We ran r2SCAN+rVV10 on monoclinic La₂Y₃ScTe₆ [C2/m] and found that its nearest-neighbour Sc–Te distance is 2.98 Å, its nearest-neighbour Y–Te distance is 3.02 Å and its nearest-neighbour La–Te distance is 3.18 Å.

We ran r2SCAN+rVV10 on trigonal CsK₆O₂ [P3̄1m] and found that its E_form is -0.8 eV atom⁻¹.

We ran r²SCAN on tetragonal RhPtAg [P4/nmm] and found that its average Bader volume of Rh is 13.6 Å3, its average Bader volume of Pt is 16.8 Å3 and its average Bader volume of Ag is 15.6 Å3.

When cubic TiTaMnRu [F4̄3m] is calculated with r²SCAN, the CIE 1976 lightness is 83, the CIE 1976 a* coordinate is -1, the yellowness (b*) is -1 and the chroma (C*ab) is 2.

When rhombohedral Li₃Cr₃SiO₈ [R3̄m] is calculated with r2SCAN+U, the Vzz at the Li nucleus is 0.036 ×10²¹ V/m², the electric field gradient asymmetry η at the lithium nucleus is 0.35, the magnitude of the Li quadrupole coupling constant is 0.035 MHz, the highest NQR transition frequency for Li is 0.018 MHz, the Vzz at the Cr nucleus is 2.17 ×10²¹ V/m² and the electric field gradient asymmetry η at the chromium nucleus is 0.48.

When orthorhombic Ca₂GeSe₄ [Pnma] is calculated with r2SCAN+rVV10, the volume per atom is 29 Å^3/atom.

When SrTeO4 [Pbcn] is calculated with r²SCAN, the average Bader volume of Sr is 17.9 Å3, the average Bader volume of Te is 8.9 Å3 and the average Bader volume of O is 16.5 Å3.

We ran GW (G0W0@r2SCAN) on hexagonal CaP [P6̄2m] and found that its calculated minimum direct band gap is 2.13 eV, its quasiparticle weight at the valence band maximum is 0.76 and its QP renormalization factor Z_CBM is 0.77.

When FrNaPbF6 [P312] is calculated with r²SCAN, the E_form is -2.6 eV atom⁻¹.

When PbN2Cl2 [C2/m] is calculated with r2SCAN+rVV10, the 6s-projected electron count per Pb site in the occupied bands is 2.0, the barycentre of the filled part of the Pb 6s band referenced to the valence band edge Ev is -5.77 eV, the 6p-projected electron count per Pb site in the occupied bands is 1.0, the barycentre of the filled part of the Pb 6p band referenced to the valence band edge Ev is -2.48 eV, the 2p-projected electron count per N site in the occupied bands is 3.0 and the barycentre of the filled part of the N 2p band referenced to the valence band edge Ev is -4.65 eV.

We ran r²SCAN on monoclinic Hf₃Ni₂Pt₂As₄ [Pm] and found that its E_form is -0.8 eV atom⁻¹.

When cubic Fr₂BiCuCl₆ [Fm3̄m] is calculated with r2SCAN+rVV10, the energy separation between the two highest valence bands is 0.24 eV.

We ran HSE06 on rhombohedral La₂SiCl₂ [R3̄m] and found that its calculated band gap is 0.6 eV.

When cubic Cs₂LiPuAt₆ [Fm3̄m] is calculated with r2SCAN+rVV10, the electric field gradient asymmetry η at the astatine nucleus is 0.04.

We ran r²SCAN on LiRaZr2F11 [I4/m] and found that its Bader partial charge averaged over Li sites is 0.92 e, its Bader partial charge averaged over Ra sites is 1.82 e, its Bader partial charge averaged over Zr sites is 2.90 e and its Bader partial charge averaged over F sites is -0.78 e.

We ran r²SCAN on orthorhombic CuCrRhSe₄ [Imma] and found that its E_form is -0.6 eV atom⁻¹.